Y2ZrZn3 (P-3m1); r²SCAN; largest spin moment within a sphere: 0.66 μB
V3Se4 (P63/m); r²SCAN; largest spin moment within a sphere: 1.92 μB
V12CoSn3 (Pmmm); r²SCAN; largest spin moment within a sphere: 1.48 μB
monoclinic Cu2NiS3 (Cc); r²SCAN; largest spin moment within a sphere: 0.95 μB; best other order less best altermagnet: -4.1 meV per magnetic atom
Co2CuGa3 (P4/mmm); r²SCAN; largest spin moment within a sphere: 0.79 μB
monoclinic TiMnSi4 (P2); r²SCAN; largest spin moment within a sphere: 2.30 μB
monoclinic NaSr2IrO6 (P2_1/c); r²SCAN; largest spin moment within a sphere: 0.74 μB; best other order less best altermagnet: -23 meV per magnetic atom
monoclinic Na2YNpTe4 (P2/m); r2SCAN+rVV10; largest spin moment within a sphere: 3.84 μB